DFT results

## hydroxylated α-Al<sub>2</sub>O<sub>3</sub>(0001) (15.3 bridging OH/nm²), Al atom (bonded to 3 C, and to O of the surface) of intact adsorbed AlMe3, adsorbate coverage of 0.73 per nm²
r2SCAN ΔSCF on r2SCAN+rVV10 geometries results
remark: not checked against measurements
E<sub>B</sub>(Al 2p3/2) − E<sub>B</sub>(Al 2p3/2, Al bonded to 3 C in gaseous AlMe3): -2.46 eV
initial-state part of the Al 2p3/2 shift (relative to Al bonded to 3 C in gaseous AlMe3): -1.33 eV
final-state (screening) part of the Al 2p3/2 shift (relative to Al bonded to 3 C in gaseous AlMe3): -1.13 eV